Calculated properties

Within harmonic transition-state theory on r2SCAN+rVV10//rev-vdW-DF2, the Ni(CO)$_{4}$ + O → Ni(CO)$_{3}$ + CO$_{2}$ reaction with all species adsorbed on Ni(111) (remark: the same calculation in rev-vdW-DF2 missed its lab check on barriers; the barrier may be far too high, as the path may not begin at the reactant's lowest pose; the path's real top is probably higher; only an estimate, as no saddle converged) is found to have a log10(k$_{rev}$/s⁻¹) at 300 °C, per site at unit coverages of 3.2.
cyclo[CH$_{2}$CH$_{2}$CH$_{2}$CH$_{2}$CH$_{2}$]* → cyclo[CH$_{2}$CH$_{2}$CH$_{2}$CH$_{2}$CH]* + H* on the Al-terminated (100) surface of NiAl was studied in harmonic transition-state theory on RPBE//rev-vdW-DF2, where its log10(k$_{rev}$/s⁻¹) at 300 °C, per site at unit coverages equals 0.7 and its log10 of the fraction of gas-phase collisions with the surface that lead to reaction at 300 °C equals -13.5.
Within harmonic transition-state theory on RPBE//rev-vdW-DF2, the reaction Zr(CH3O)(MeCp)2(CH3)* → Zr(cyclo[C(CH2)CHCHCHCH])(CH3O)(MeCp)(CH3)* + H* on Al-terminated D023-ZrAl3(110) is found to have a log10(k$_{rev}$/s⁻¹) at 300 °C, per site at unit coverages of -0.2 and a log10 of the fraction of gas-phase collisions with the surface that lead to reaction at 300 °C of -24.0.
the decomposition of surface-bound CH$_{3}$CH$_{2}$I to surface-bound C$_{2}$H$_{5}$ and I on Mo(110) already carrying 5.3 I adatoms per nm² (1.12 nm² cell) was studied in harmonic transition-state theory on r2SCAN+rVV10//rev-vdW-DF2 (remark: the same calculation in rev-vdW-DF2 missed its lab check on clean surfaces' barriers; the layer rearranges into a higher form than its reference, and a lower one may exist), where its log10(k$_{rev}$/s⁻¹) at 300 °C, per site at unit coverages equals -2.4.
Within harmonic transition-state theory on optB88-vdW//rev-vdW-DF2, the reaction Ir(CH2CHCH2)(CO)3* → Ir(CH2CHCH)(CO)3* + H* on Ir(111) (remark: the same calculation in rev-vdW-DF2 missed its lab check on barriers; the barrier may be far too high, as the path may not begin at the reactant's lowest pose; it probably has a faster way to split) is found to have a log10(k$_{rev}$/s⁻¹) at 300 °C, per site at unit coverages of 6.4 and a log10 of the fraction of gas-phase collisions with the surface that lead to reaction at 300 °C of 0.0.
the reaction Ru(cymene)* → Ru(cyclo[C(C(CH3)2)CHCHC(CH3)CHCH])* + H* on Ru(0001) (cymene: p-cymene) was studied in harmonic transition-state theory on RPBE//rev-vdW-DF2 (remark: an adsorbate's ring lies on the surface, and has nearly left its metal), where its log10(k$_{rev}$/s⁻¹) at 300 °C, per site at unit coverages equals 7.7.
Within harmonic transition-state theory on r2SCAN+rVV10//rev-vdW-DF2, the reaction Ta(CH3)3(NH2)Cl2* → Ta(CH3)3Cl2* + NH2* on N-terminated ε-TaN(10-11) (remark: the same calculation in rev-vdW-DF2 missed its lab check on barriers; the barrier may be too low, as DFT didn't follow the whole path) is found to have a log10(k$_{rev}$/s⁻¹) at 300 °C, per site at unit coverages of -4.1.
the reaction Ti(CH3)2Cp2* + H* → Ti(CH3)Cp2* + CH4* on Si/Ti-terminated Ti5Si3(0001) was studied in harmonic transition-state theory on rev-vdW-DF2 (remark: this method missed its lab check on barriers; the program warned about an electronic state; an adsorbate's ring lies on the surface, and has nearly left its metal), where its log10(k$_{rev}$/s⁻¹) at 300 °C, per site at unit coverages equals -19.8.
Within harmonic transition-state theory on RPBE//rev-vdW-DF2, the surface reaction SiClI$_{2}$(ads) → SiI$_{2}$(ads) + Cl(ads) on C49-TiSi$_{2}$(021) with Si termination (lattice parameters a < c < b) (remark: an adsorbate has partly split; the surface itself rearranges) is found to have a log10(k$_{rev}$/s⁻¹) at 300 °C, per site at unit coverages of 1.9.
the reaction H2* → 2 H* on Al-terminated RuAl(100) precovered with 3.7 N(CH3)2 per nm² (1.07 nm² cell) was studied in harmonic transition-state theory on optB88-vdW//rev-vdW-DF2 (remark: the same calculation in rev-vdW-DF2 missed its lab check on clean surfaces' barriers; the layer has a lower arrangement that the search missed; counts from the reactant's rearranged layer), where its log10(k$_{rev}$/s⁻¹) at 300 °C, per site at unit coverages equals 1.7 and its log10 γ (reaction probability per gas-phase collision with the surface, no blocking by the layer, 300 °C) equals -9.7.
Within harmonic transition-state theory on RPBE//rev-vdW-DF2, SiH$_{3}$CH$_{3}$* → SiH$_{2}$CH$_{3}$* + H* on Ni/Si-terminated NiSi(111) with 1.3 iPr-amd per nm² (1.54 nm² cell, iPr-amd: N,N'-diisopropylacetamidinate) (remark: only an estimate, as no saddle converged) is found to have a log10(k$_{rev}$/s⁻¹) at 300 °C, per site at unit coverages of 0.6 and a log10 γ (reaction probability per gas-phase collision with the surface, no blocking by the layer, 300 °C) of -13.0.
NiCl$_{2}$(ads) → NiCl(ads) + Cl(ads) on NiSi$_{2}$(111) (Si termination, H precoverage 7.8 nm⁻²) (1.15 nm² cell) was studied in harmonic transition-state theory on r2SCAN+rVV10//rev-vdW-DF2 (remark: the same calculation in rev-vdW-DF2 missed its lab check on clean surfaces' barriers; an adsorbed state may be short-lived; the layer rearranges into a higher form than its reference, and a lower one may exist), where its log10(k$_{rev}$/s⁻¹) at 300 °C, per site at unit coverages equals 5.5.